First-principles data

At the LAK on r²SCAN geometries level, an O atom (neighbours Ga at 1.84 Å (which has 3 O), Zn at 2.15 Å (4 O), In at 2.40 Å (6 O), In at 2.44 Å (6 O); 2.35 Å from the defect) at an O vacancy (charge +1; the missing O was bonded to 1 In and 3 Ga; nearest metals Ga at 1.6 Å, Ga at 1.8 Å, Ga at 2.3 Å, In at 2.4 Å and Ga at 3.2 Å) in amorphous 1:3:2 indium-gallium-zinc oxide (remark: not checked against measurements; a learned potential made the glass; this form is never the stable one in HSE06) shows a contact hyperfine parameter for O-17 of -48.6 MHz, a smallest-magnitude ¹⁷O A-tensor principal component of -32.9 MHz, an intermediate-magnitude principal value of the ¹⁷O hyperfine tensor of -33.4 MHz and a ¹⁷O hyperfine tensor eigenvalue of greatest magnitude of -79.4 MHz.
According to HSE06 on r²SCAN geometries, an O atom (neighbours Ga at 1.90 Å (which has 6 O), Ga at 1.93 Å (5 O), Ga at 2.10 Å (6 O), Zn at 2.13 Å (4 O); 2.58 Å from the defect) at interstitial H (charge 0; as H on metal; nearest metals Zn at 1.8 Å, Zn at 2.3 Å, Ga at 2.5 Å, Ga at 2.9 Å and Ga at 3.1 Å) in amorphous gallium-zinc oxide (5:1 Ga:Zn) (remark: a learned potential made the glass; this form is never the stable one in HSE06) has a contact hyperfine parameter for O-17 of -15.4 MHz, a smallest-magnitude ¹⁷O A-tensor principal component of -4.5 MHz, an intermediate-magnitude principal value of the ¹⁷O hyperfine tensor of -4.6 MHz and a ¹⁷O hyperfine tensor eigenvalue of greatest magnitude of -37.3 MHz.
According to LAK on r²SCAN geometries, an O atom (neighbours Zn at 2.10 Å (which has 4 O), In at 2.10 Å (5 O), In at 2.15 Å (5 O); 3.13 Å from the defect) at an O vacancy (charge +1; the missing O was bonded to 4 In; nearest metals In at 1.7 Å, In at 2.4 Å, In at 2.5 Å, In at 2.8 Å and Zn at 3.6 Å) in amorphous indium-zinc oxide (2:1 In:Zn) (remark: not checked against measurements; a learned potential made the glass; it may ionize in a larger cell; this form is never the stable one in HSE06) has a contact hyperfine parameter for O-17 of -59.6 MHz, a smallest-magnitude ¹⁷O A-tensor principal component of -47.1 MHz, an intermediate-magnitude principal value of the ¹⁷O hyperfine tensor of -47.4 MHz and a ¹⁷O hyperfine tensor eigenvalue of greatest magnitude of -84.2 MHz.
According to r2SCAN, an O atom (neighbours Zn at 1.88 Å (which has 3 O), In at 2.13 Å (5 O), In at 2.26 Å (6 O), In at 2.41 Å (5 O); 2.52 Å from the defect) at an O vacancy (charge +1; the missing O was bonded to 2 In and 2 Zn; nearest metals Zn at 1.8 Å, In at 2.1 Å, Zn at 2.2 Å, In at 2.9 Å and Zn at 3.0 Å) in amorphous indium-zinc oxide (1:3 In:Zn) (remark: not checked against measurements; a learned potential made the glass; it may ionize in a larger cell; this form is never the stable one in HSE06) has a contact hyperfine parameter for O-17 of -49.7 MHz, a smallest-magnitude ¹⁷O A-tensor principal component of -40.1 MHz, an intermediate-magnitude principal value of the ¹⁷O hyperfine tensor of -40.6 MHz and a ¹⁷O hyperfine tensor eigenvalue of greatest magnitude of -68.3 MHz.
According to r2SCAN, an O atom (neighbours Ga at 1.81 Å (which has 3 O), Ga at 1.86 Å (4 O), Zn at 2.13 Å (4 O); 3.41 Å from the defect) at an O vacancy (charge +1; the missing O was bonded to 2 Ga and 1 Zn; nearest metals Ga at 1.8 Å, Ga at 1.8 Å, Zn at 2.1 Å, Zn at 2.9 Å and Zn at 3.6 Å) in InGaZnO4 (amorphous, low density, 5.24 g/cm³) (remark: not checked against measurements; a learned potential made the glass; the structure isn't a minimum in HSE06; this form is never the stable one in HSE06) has a contact hyperfine parameter for O-17 of -33.1 MHz, a smallest-magnitude ¹⁷O A-tensor principal component of -21.2 MHz, an intermediate-magnitude principal value of the ¹⁷O hyperfine tensor of -21.6 MHz and a ¹⁷O hyperfine tensor eigenvalue of greatest magnitude of -56.5 MHz.
At the r2SCAN level, an O atom (neighbours Zn at 1.95 Å (which has 4 O), Zn at 2.00 Å (4 O), In at 2.14 Å (3 O), In at 2.25 Å (6 O); 3.32 Å from the defect) at an O vacancy (charge +1; the missing O was bonded to 1 In, 1 Ga and 2 Zn; nearest metals In at 1.8 Å, Zn at 2.2 Å, Zn at 2.6 Å, Ga at 3.0 Å and Ga at 3.6 Å) in amorphous 3:1:2 indium-gallium-zinc oxide (remark: not checked against measurements; a learned potential made the glass; this form is never the stable one in HSE06) shows a contact hyperfine parameter for O-17 of -43.3 MHz, a smallest-magnitude ¹⁷O A-tensor principal component of -33.1 MHz, an intermediate-magnitude principal value of the ¹⁷O hyperfine tensor of -33.3 MHz and a ¹⁷O hyperfine tensor eigenvalue of greatest magnitude of -63.5 MHz.
According to r2SCAN, an O atom (neighbours Zn at 1.96 Å (which has 4 O), Zn at 1.97 Å (4 O), Zn at 2.00 Å (5 O), Zn at 2.03 Å (5 O); 2.54 Å from the defect) at interstitial H (charge 0; as H on metal; nearest metals Zn at 1.8 Å, Zn at 2.4 Å, Zn at 2.4 Å, Zn at 2.7 Å and Zn at 3.1 Å) in amorphous 1:1:2 indium-gallium-zinc oxide (remark: a learned potential made the glass; this form is never the stable one in HSE06) has a contact hyperfine parameter for O-17 of -30.3 MHz, a smallest-magnitude ¹⁷O A-tensor principal component of -16.5 MHz, an intermediate-magnitude principal value of the ¹⁷O hyperfine tensor of -16.8 MHz and a ¹⁷O hyperfine tensor eigenvalue of greatest magnitude of -57.7 MHz.
At the LAK on r²SCAN geometries level, an O atom (neighbours Ga at 1.87 Å (which has 4 O), Ga at 1.88 Å (3 O), Ga at 2.05 Å (5 O); 3.03 Å from the defect) at an O vacancy (charge +1; the missing O was bonded to 2 Ga; nearest metals Ga at 1.7 Å, Ga at 1.9 Å, Ga at 2.6 Å, In at 3.3 Å and In at 3.6 Å) in amorphous indium-gallium oxide (1:2 In:Ga) (remark: not checked against measurements; a learned potential made the glass; this form is never the stable one in HSE06) shows a contact hyperfine parameter for O-17 of -36.3 MHz, a smallest-magnitude ¹⁷O A-tensor principal component of -21.3 MHz, an intermediate-magnitude principal value of the ¹⁷O hyperfine tensor of -21.8 MHz and a ¹⁷O hyperfine tensor eigenvalue of greatest magnitude of -65.9 MHz.
At the LAK on r²SCAN geometries level, an O atom (neighbours Zn at 1.90 Å (which has 2 O), Zn at 2.08 Å (4 O), Zn at 2.12 Å (4 O), Zn at 2.18 Å (4 O), Zn at 2.23 Å (5 O); 3.05 Å from the defect) at an O vacancy (charge +1; the missing O was bonded to 1 Ga and 3 Zn; nearest metals Zn at 1.7 Å, Zn at 2.0 Å, Zn at 2.6 Å, Ga at 2.7 Å and Ga at 3.4 Å) in amorphous In-Ga-Zn oxide (In:Ga:Zn = 1:3:6) (remark: not checked against measurements; a learned potential made the glass; this form is never the stable one in HSE06) shows a contact hyperfine parameter for O-17 of -45.2 MHz, a smallest-magnitude ¹⁷O A-tensor principal component of -34.5 MHz, an intermediate-magnitude principal value of the ¹⁷O hyperfine tensor of -35.0 MHz and a ¹⁷O hyperfine tensor eigenvalue of greatest magnitude of -66.0 MHz.
According to r2SCAN, an O atom (neighbours Ga at 1.90 Å (which has 4 O), In at 2.11 Å (4 O), In at 2.17 Å (5 O); 2.44 Å from the defect) at an O vacancy (charge +1; the missing O was bonded to 3 In and 1 Zn; nearest metals In at 2.1 Å, Zn at 2.2 Å, In at 2.3 Å, In at 2.5 Å and Ga at 3.3 Å) in amorphous 2:1:1 indium-gallium-zinc oxide (remark: not checked against measurements; a learned potential made the glass; it may ionize in a larger cell; this form is never the stable one in HSE06) has a contact hyperfine parameter for O-17 of -95.0 MHz, a smallest-magnitude ¹⁷O A-tensor principal component of -90.0 MHz, an intermediate-magnitude principal value of the ¹⁷O hyperfine tensor of -91.0 MHz and a ¹⁷O hyperfine tensor eigenvalue of greatest magnitude of -105 MHz.
According to r2SCAN, an O atom (neighbours Ga at 1.86 Å (which has 4 O), In at 2.13 Å (4 O), In at 2.44 Å (6 O), In at 2.44 Å (6 O); 2.93 Å from the defect) at an O vacancy (charge +1; the missing O was bonded to 3 In and 1 Ga; nearest metals In at 1.9 Å, In at 2.3 Å, In at 2.5 Å, Ga at 2.8 Å and In at 3.8 Å) in amorphous 3:2:1 indium-gallium-zinc oxide (remark: not checked against measurements; a learned potential made the glass; it may ionize in a larger cell; this form is never the stable one in HSE06) has a contact hyperfine parameter for O-17 of -49.9 MHz, a smallest-magnitude ¹⁷O A-tensor principal component of -38.7 MHz, an intermediate-magnitude principal value of the ¹⁷O hyperfine tensor of -39.0 MHz and a ¹⁷O hyperfine tensor eigenvalue of greatest magnitude of -72.1 MHz.
At the LAK on r²SCAN geometries level, an O atom (neighbours Zn at 1.98 Å (which has 5 O), Zn at 2.00 Å (4 O), Zn at 2.01 Å (4 O), Zn at 2.01 Å (4 O); 2.49 Å from the defect) at interstitial H (charge 0; as H on metal; nearest metals Zn at 1.8 Å, Zn at 1.8 Å, Zn at 2.7 Å, Zn at 2.9 Å and Zn at 2.9 Å) in amorphous Ga-Zn oxide (Ga:Zn = 1:5) (remark: a learned potential made the glass; this form is never the stable one in HSE06) shows a contact hyperfine parameter for O-17 of -33.7 MHz, a smallest-magnitude ¹⁷O A-tensor principal component of -13.3 MHz, an intermediate-magnitude principal value of the ¹⁷O hyperfine tensor of -13.6 MHz and a ¹⁷O hyperfine tensor eigenvalue of greatest magnitude of -74.1 MHz.